First-principles data

formula; case; method; remark; ¹⁷O C_Q [MHz]
low-density amorphous InGaZnO4 (4.75 g/cm³); "O atom (bonded to 1 In, 1 Ga and 1 Zn; to 1 In, 1 Ga and 2 Zn without the defect; 2.65 Å from the defect) at an O vacancy holding one H (charge +1; as H on metal; the missing O was bonded to 1 In, 1 Ga and 1 Zn; nearest metals In at 2.0 Å, Zn at 2.0 Å, Ga at 3.4 Å, In at 3.6 Å and Zn at 4.1 Å)"; HSE06 on r2SCAN geometries; "such values missed their lab check; a learned potential made the glass; the sign means little, as η is near 1"; -3.50